formula	symmetry	method	volume [Å³/atom]
Na<sub>2</sub>HgCd<sub>3</sub>Te<sub>5</sub> (sodium mercury cadmium telluride)	P-1, No. 2	DFT (r2SCAN)	34.0